Simulation summary

When Sc2TeS (space group R3m) is calculated with r²SCAN+D3(BJ)-ATM, the mean density of states in a window of roughly ±0.2 eV centred on EF is 0.216 states/eV per atom and the average Fermi velocity is 2.870 10⁵ m/s.